Compound  Symmetry  Case  Method  Remark  Overall reaction energy per atom removed [eV]
bulk Y₂O₃ crystal  Ia-3  etch reaction 1/2 Y2O3(s) + 3 Hacac(g) → Y(acac)3(g) + 1.5 H2O(g)  RPBE//r2SCAN+rVV10  only r2SCAN+rVV10 has a lab check's verdict  -0.67